| Crystal | Space group | Case | experiment | Method | Remark | Result |
|---|---|---|---|---|---|---|
| K3MgCoBiO6 | C2 | - | - | HSEsol | - | mean atomic volume 13.2 A^3/atom |
| Ti5Pd3 | P4/mmm | - | - | PET-OMat-S (machine-learned potential) | without LO-TO splitting | top zone-centre optical mode 288 cm^-1 |
| RbTaF6 | Fm-3m | +3% uniaxial strain along [111] | - | GW (G₀W₀@r2SCAN) | - | calculated lowest direct band-gap energy E_dir 11.41 eV |
| Pd10ZnHg | C2/m | - | - | hybrid DFT (HSE06) | - | E_form -0.25 eV atom⁻¹ |
| Al8N5P3 | P3m1 | - | - | HISS | - | mean atomic volume 13.5 A^3/atom |
| Rb3TeF | Pm-3m | - | - | DSH | - | calculated lowest direct band-gap energy E_dir 3.985 eV |
| Sr2CuZnO4 | P4/mmm | - | - | vdW-DF-cx | doubtful: it includes the strain energy of another functional's geometry | E_form -2.07 eV atom⁻¹ |
| BaSeO4 | I41/amd | on the lattice of SrSeO4 | - | DFT (r2SCAN) | - | calculated energy band gap 5.22 eV |
| Sr3Y2Ag2O5Se2 | I4/mmm | - | - | SevenNet-l3i5 (machine-learned potential) | - | lowest zone-centre optic mode frequency (negative when imaginary) -118.5 cm^-1 |
| monoclinic Cu2SiS3 | - | - | - | DFT (r2SCAN) | - | E_form -0.57 eV atom⁻¹ |
| GaAlSe2 | Pnma | - | - | DD-r2SCANH | - | calculated lowest direct band-gap energy E_dir 2.435 eV |
| Pb5S3Se2 | R-3m | - | - | CAM-B3LYP | - | calculated lowest direct band-gap energy E_dir 3.191 eV |
| TiNiIn | P63/mmc | - | - | PET-OMat-S (machine-learned potential) | - | G_VRH 40.01 GPa; Hill-averaged Young's modulus 107.8 GPa; C11 190.9 GPa; C12 128.8 GPa; C13 64.85 GPa; C33 177.5 GPa |
| NbRhCo2Ni2 | Imm2 | - | - | MS1 | doubtful: it includes the strain energy of another functional's geometry | E_form -0.24 eV atom⁻¹ |
| LiZn2AlO4 | I-42m | - | - | PET-MAD-S 1.6 (machine-learned potential) | - | lowest zone-centre optic mode frequency (negative when imaginary) 163.4 cm^-1; mean κ_lat (T = 300 K) 25.12 W m⁻¹ K⁻¹; basal-plane (⊥ c) lattice thermal conductivity at room temperature 25.29 W m⁻¹ K⁻¹; lattice thermal conductivity in the c direction at room temperature 24.78 W m⁻¹ K⁻¹; directionally averaged lattice thermal conductivity at room temperature without isotope scattering 27.52 W m⁻¹ K⁻¹ |
| V2Co3Ni | Cmmm | P = 10 GPa | - | WC | - | mean atomic volume 10.5 A^3/atom |
| Sr2SeF2 | I4/mmm | - | - | DFT (r2SCAN) | - | static dielectric constant ε_0 11.7 |
| NaLaGeO4 | P4/nmm | on the lattice of NaLaHfO4 | - | DFT (PBEsol) | - | calculated lowest direct band-gap energy E_dir 1.525 eV |
| Ga2AlPSb2 | Imm2 | - | - | DFT (PBEsol) | without LO-TO splitting | top zone-centre optical mode 383 cm^-1 |
| Cd3Mg2Se5 | R3m | - | - | r2SCANh | - | calculated energy band gap 2.05 eV |
| MgMnPt4Au2N2 | I4/mmm | on the lattice of MgMnNi4Au2N2 | - | HISS | - | average DOS within approximately ±0.2 eV of the Fermi level 0.236 states/eV per atom; spin polarization P close to the Fermi level -6.84 %; max. atomic spin moment m_s 3.459 Bohr magnetons |
| dinickel silicide | P-62m | - | Ni2Si (Pnma): band gap = 0 eV (metallic, no gap) | PBEsol+DMFT | - | calculated energy band gap 0.00 eV |
| gallium tantalate | C2/m | - | - | DFT (PBEsol) | - | compression modulus 189 GPa |
| VCuAl | I4mm | - | - | hybrid DFT (HSE06) | doubtful: it includes the strain energy of another functional's geometry | E_form -0.16 eV atom⁻¹ |
| MgZnGeSeS3 | P1 | - | - | DD-PBE0 | - | calculated energy band gap 3.32 eV |
| CsLiCdTe2 | I-4m2 | - | - | DFT (r2SCAN) | - | mean atomic volume 34.5 A^3/atom |
| HgBe3S2Se2 | Pmm2 | - | - | hybrid DFT (HSE06) | - | E_form -0.79 eV atom⁻¹ |
| BaHBrCl | Pm | P = 4 GPa | - | TM | - | mean atomic volume 23.8 A^3/atom |
| LaZr2Ga2 | I4/mmm | - | - | DFT (r2SCAN) | - | average DOS within approximately ±0.2 eV of the Fermi level 1.200 states/eV per atom; intraband plasma frequency ω_p (isotropic average) 4.268 eV; Drude ħω_p (ab-plane component) 3.981 eV; Drude ħω_p (c-axis component) 4.791 eV; orientation-averaged ρλ product 11.18 10⁻¹⁶ Ω m²; basal-plane ρλ 11.94 10⁻¹⁶ Ω m² |
| Nb8AsP7 | Cmm2 | P = 12 GPa | - | N12 | - | calculated energy band gap 0.00 eV |
| Cd2STe | I41/amd | - | - | DFT (PBEsol) | - | E_form -0.36 eV atom⁻¹ |
| rock-salt tin antimonide | - | - | - | hybrid DFT (HSE06) | without LO-TO splitting | top zone-centre optical mode 67 cm^-1 |